Calculated properties

With r2SCAN, we obtain for CrV11B8 (P2/m) a volume of 9.7 Å³/atom. Calculations on HgTl2Cl4 (Pbam) with r2SCAN+rVV10 yield a hole mass (along a) of 1.3 m_e, a hole mass (along b) of 1.3 m_e and a hole mass (along c) of 1.4 m_e. With r2SCAN, we obtain for In4Ti5 (I4/mmm) a resistivity times mean free path along worst axis of 84.8 ×10⁻¹⁶ Ω m². With r2SCAN+U, we obtain for BiCoPdO6 (P-31c) an electrons per atom (filled shells, Pd 4d) of 7.8, a band centre from the Fermi level (filled shells, Pd 4d) of -4.09 eV, an electrons per atom (filled shells, O 2p) of 4.9 and a band centre from the Fermi level (filled shells, O 2p) of -3.23 eV. With r2SCAN+rVV10, we obtain for HfSc2K3Te6 (C2/m) a mean Bader charge (K) of 0.77 e, a mean Bader charge (Sc) of 1.67 e, a mean Bader charge (Hf) of 1.83 e and a mean Bader charge (Te) of -1.25 e. Calculations on TlH3F4 (R-3c) with r2SCAN shifted to the HSE06 gap yield an onset of direct absorption at 1 per μm of 6.77 eV, a theoretical onset above band gap of 0.51 eV, an onset of direct absorption at 10 per μm of 6.82 eV, a direct absorption at 589 nm of 0.00 per μm and an efficiency of an ideal solar cell 0.5 μm thick by direct absorption of 0.0 %. Calculations on OsOF4 (P2_12_12_1) with r2SCAN+rVV10 shifted to the HSE06 gap yield a refractive index at 589 nm (along a) of 2.07, a refractive index at 589 nm (along b) of 1.92 and a refractive index at 589 nm (along c) of 1.85. Calculations on In5Zr (Cm) with r2SCAN yield a colour CIELAB (L*) of 87, a colour CIELAB (a*) of 0.00, a colour CIELAB (b*) of 0.00 and a colour CIELAB (C*) of 0.00. Calculations on antiperovskite AgFe3N with r2SCAN yield a states at the Fermi level of 0.51 per eV per atom. Calculations on OsLa6NaI12 (R-3) with r2SCAN+rVV10 shifted to the HSE06 gap yield a refractive index at long wavelengths of 2.40, an electronic permittivity of 5.76, a refractive index at 589 nm of 2.46, a birefringence at long wavelengths of 0.059, a birefringence at 589 nm of 0.124 and an onset of direct absorption at 1 per μm of 1.15 eV. With r2SCAN+rVV10, we obtain for Pr9Sb5O5 (P4/n) a colour CIELAB (L*) of 67, a colour CIELAB (a*) of -4, a colour CIELAB (b*) of 3 and a colour CIELAB (C*) of 4. With r2SCAN, we obtain for Ir2MgSrSi (P4/nmm) a states at the Fermi level of 0.22 per eV per atom. Calculations on Ca10O25P6 (P-6) with HSE06 yield a theoretical least direct gap of 4.42 eV and a theoretical band gap with spin-orbit coupling of 4.42 eV. With r2SCAN, we obtain for BaAg4Ge2 (Cmmm) a permittivity at 633 nm (ε1) of -3.0 and a permittivity at 633 nm (ε2) of 12. With HSE06, we obtain for Zr3TeCl7 (P3m1) a theoretical least direct gap of 1.29 eV and a theoretical band gap with spin-orbit coupling of 1.16 eV. With r2SCAN, we obtain for Ca2Pt2Zn3Ga (Cm) a mean Bader basin volume (Ca) of 13.7 Å³, a mean Bader basin volume (Pt) of 26.3 Å³, a mean Bader basin volume (Zn) of 18.1 Å³ and a mean Bader basin volume (Ga) of 18.8 Å³.